DFT results

## cubic HfCaF₆
PBE0-1/3 results
calculated smallest direct gap: 11.25 eV

## MoW2N6 in C222, at 1.5 GPa
r2SCAN meta-GGA results
longest distance from Mo to its first shell of neighbours: 1.830 Å
change in volume: -1.361 %